First-principles data

Within r2SCAN+rVV10, the (001) surface of Ag2HgGeSe4 (I-42m) is found to have a surface energy of 0.34 J/m2.